Computed values

Q: What does r2SCAN give for CaO6RuTi (P-3)?
A: The E_form is -2.3 eV per atom.

Q: What does r2SCAN+rVV10 give for C16H14N2O3 (P-1)?
A: The E_form is -0.2 eV per atom.

Task: estimate the r2SCAN result for Hf2PtV (P4/mmm).
Answer: E_form -0.6 eV per atom

Task: estimate the r2SCAN result for AgCa2Cu2Pd5 (P4/mbm).
Answer: E_form -0.4 eV per atom

Task: estimate the r2SCAN+rVV10 result for Br4HgLiNa (Imma).
Answer: E_form -1.2 eV per atom

Task: estimate the r2SCAN+rVV10 result for AgNiTe4 (P2/m).
Answer: E_form -0.1 eV per atom

Q: What does r2SCAN give for WNi12Zn3 (P4/mmm)?
A: The E_form is -0.1 eV per atom.

Task: estimate the r2SCAN result for GeIn2Pt2RhY3 (Amm2).
Answer: E_form -1.1 eV per atom

Task: estimate the r2SCAN result for NbTa2Ti6 (Ibam).
Answer: E_form 0.1 eV per atom

Task: estimate the r2SCAN+U result for MoO7P2 (P21/c).
Answer: E_form -2.3 eV per atom

Q: What does r2SCAN give for GeTe2O6 (C2/c)?
A: The E_form is -1.2 eV per atom.

Task: estimate the r2SCAN result for BaGaPRu (P4/nmm).
Answer: E_form -0.8 eV per atom

Q: What does r2SCAN+U+rVV10 give for Cl6Cu2Np (P21/c)?
A: The E_form is -1.5 eV per atom.

Q: What does r2SCAN+rVV10 give for AsBrGd2I (P3m1)?
A: The E_form is -1.8 eV per atom.

Task: estimate the r2SCAN result for NiRhSn4Sr2 (Amm2).
Answer: E_form -0.6 eV per atom

Q: What does r2SCAN+U give for Ca4MnO5 (I4/m)?
A: The E_form is -3.0 eV per atom.

Q: What does r2SCAN give for CuPd4Sn (C2/m)?
A: The E_form is -0.3 eV per atom.

Q: What does r2SCAN give for Cu5Pd6Pt (Cmmm)?
A: The E_form is -0.1 eV per atom.

Task: estimate the r2SCAN result for AuCCoSc2 (P4/mmm).
Answer: E_form -0.6 eV per atom

Q: What does r2SCAN give for Ag2Hf3In3 (Immm)?
A: The E_form is -0.2 eV per atom.

Task: estimate the r2SCAN+rVV10 result for AgSb4Sn5 (I4/mmm).
Answer: E_form 0.1 eV per atom

Task: estimate the r2SCAN result for FeNi4Rh4 (I4/mmm).
Answer: E_form 0.0 eV per atom

Q: What does r2SCAN give for CsO6PuU (Imma)?
A: The E_form is -3.0 eV per atom.

Task: estimate the r2SCAN result for Y2Rh3Sn5 (Cmc21).
Answer: E_form -0.8 eV per atom